DFT results

We ran DFT-HSE06 on a neutral O vacancy in Ba2YAuO6 (space group Fm-3m) (40-atom cell) and found that its computed largest E<sub>g</sub> near the Fermi energy is 2.595 eV and its computed E<sub>LUMO</sub> − E<sub>HOMO</sub> is 2.595 eV.

When intermetallic Ni<sub>2</sub>AuIn<sub>2</sub> (space group P3m1, no. 156) is calculated with DFT-PBEsol, the D(E) averaged from about 0.4 eV below to about 0.4 eV above E<sub>F</sub> is 0.567 states/eV per atom.

When the (001) surface of Pd2AuCu2 (space group C2/m) (8.6 Å film) is calculated with DFT-HSE06, the computed band gap E<sub>g</sub> is 0.00 eV.

When AuGaBrI<sub>3</sub> (space group P1, no. 1) is calculated with HSE06+D3(BJ), the conduction-band effective mass is 0.41 mₑ.

We ran DFT (LDA) on a thin film exposing the (001) face of intermetallic MoNi<sub>2</sub> (around 11 angstroms thick, outermost nickel swapped out for cobalt) and found that its workfunction is 4.18 eV.

When PtTaNbS<sub>4</sub>Se<sub>2</sub> (space group Cm, no. 8) is calculated with HSEsol, the D(E) averaged from about 0.4 eV below to about 0.4 eV above E<sub>F</sub> is 0.114 states/eV per atom.

When Tl<sub>3</sub>Sb<sub>2</sub>AsTe<sub>6</sub> (space group C2/m, no. 12) is calculated with Hartree-Fock (remark: doubtful: it includes the strain energy of another functional's geometry), the enthalpy of mixing ΔH<sub>mix</sub> from the R-3m end members TlAsTe<sub>2</sub> and TlSbTe<sub>2</sub> is 4.874 meV per atom.

When a neutral vacant Fr site (VFr) in FrRbSb<sub>3</sub> (francium rubidium antimonide) (space group Fmmm, no. 69) (30 atoms per supercell, pure elements as reference) is calculated with DFT-PBEsol, the E<sub>f</sub> is 1.71 eV.

When Al<sub>2</sub>TaNbO<sub>8</sub> (aluminum tantalum niobium oxide) (space group Cm, no. 8) is calculated with evGW0@r2SCAN, the computed largest E<sub>g</sub> near the Fermi energy is 6.349 eV and the computed E<sub>LUMO</sub> − E<sub>HOMO</sub> is 6.349 eV.

When the intermetallic MnFe<sub>3</sub> (100) surface (space group I4/mmm, no. 139) (film 5.1 angstroms in thickness) is calculated with DFT-HSE06, the net spin moment is 3.23 Bohr magnetons per atom.

When a neutral Zn self-interstitial (Zn<sub>i</sub>) in intermetallic Ca<sub>6</sub>ZnAl (space group C2/m, no. 12) (32 atoms per supercell, pure elements as reference) is calculated with BEEF-vdW (remark: doubtful: it includes the strain energy of another functional's geometry), the E<sub>f</sub> is 0.09 eV.

When Au substituting for Cu in La2Cu2O5 (space group Pbam) (1 in 8) is calculated with DFT-HSE06 (remark: doubtful: it includes the strain energy of another functional's geometry), the substitutional energy is 2.09 eV.

When the (100) surface of Ti3GaC (space group P4/mbm) (8.7 Å film) is calculated with DFT-HSE06, the workfunction is 2.59 eV.

When the intermetallic YPd<sub>2</sub>Zn<sub>4</sub> (100) surface (space group P4<sub>2</sub>/mnm, no. 136) (film 7.3 angstroms in thickness) is calculated with DFT-r2SCAN, the mean NN distance is 2.578 Å, the extent of the slab's atomic coordinates along the surface normal is 6.530 Å and the min. internuclear distance is 2.458 Å.

When the intermetallic Ag<sub>2</sub>Sn (100) surface (space group I4/mmm, no. 139) (film 3.6 angstroms in thickness) is calculated with r2SCAN+SOC (remark: doubtful: it includes the strain energy of another functional's geometry), the γ<sub>surf</sub> is 0.70 J m⁻².

When the intermetallic ScAuZnAl (110) surface (space group F-43m, no. 216) (film 4.5 angstroms in thickness) is calculated with DFT-PBEsol, the workfunction is 4.18 eV.